Calculated properties

KCuGaF$_6$ (P2$_1$/c) by r2SCAN => electron effective mass perpendicular to the ab plane 8.6 m_0, electron effective mass m$_e$* along the b direction 39 m_0, electron effective mass along a 47 m_0
K$_2$RuTe$_3$O$_{12}$ (R$\bar{3}$m) by r2SCAN => m$_n$* parallel to the (001) plane 3.5 m_0, electron effective mass m$_e$* along the c direction 48 m_0